First-principles data

Formula & Symmetry & Case & Method & Remark & Result \\
\hline
SnC2N4 & Pn-3m & - & r2SCAN & doubtful & hole mass (harmonic mean over directions) 1.909 m_e \\
MgScRhZn & F$\bar{4}$3m & (110) slab, 11.3 Å thin film & BLYP & - & density of states within about 0.2 eV of the Fermi level 0.733 states/eV per atom \\
BaAuCu & P$\bar{6}$m2 & neutral Au vacancy, 24 atoms/cell & r²SCAN+SOC & doubtful & density of states within about 0.4 eV of the Fermi level 0.435 states/eV per atom \\
ScZrIn & P6$_{3}$/mmc & (10$\bar{1}$0) slab, 8.6 Å thin film & rev-vdW-DF2 & - & work function 3.80 eV \\
Hg$_{3}$Se$_{2}$Te & Pmm2 & Al atom occupying a Hg lattice site (site 4 of 4), site fraction 1/12 & HSE06 & - & computed gap between filled and empty levels 0.000 eV \\
CoAg & P$\bar{3}$m1 & (10$\bar{1}$0) slab, 4.7 Å thin film & PBEsol & doubtful: this method may have relaxed the cell to another structure than the given one & density of states within about 0.2 eV of the Fermi level 0.961 states/eV per atom; spin polarisation near the Fermi level -69.19 %; largest spin moment on one atom 1.810 μB \\
La2Ni2AsP & P-6m2 & (11-20) surface, 4.1 Å film & r2SCAN & - & computed smallest direct gap 0.386 eV \\
Nb$_{2}$Co$_{2}$GaBi & I$\bar{4}$2d & neutral Bi antisite on the Ga site, 24 atoms/cell & HSE06 & - & computed widest gap near the Fermi level 1.152 eV; computed gap between filled and empty levels 0.000 eV \\
MoSi2-type Cr$_{2}$Al & - & - & vdW-DF-cx & - & density of states within about 0.4 eV of the Fermi level 0.776 states/eV per atom \\
Fe$_{5}$Ir & P4/mmm & - & PBEsol & without LO-TO splitting & highest zone-center phonon frequency 317 cm-1 \\
Y$_{2}$SSe$_{2}$ & C2/m & - & r2SCAN & - & volume 27.8 Å³/atom \\
Rb2Cu2TiTe4 & C222 & - & PBEsol+DMFT & - & largest lasting moment of a d shell in the paramagnet 0.000 μB; largest instantaneous moment of a d shell 1.559 μB \\